Calculations on AlCu8 in I4/mmm, No. 139 with PET-OMat-S (machine-learned potential) yield a mean atomic volume of 12.1 Å^3/atom.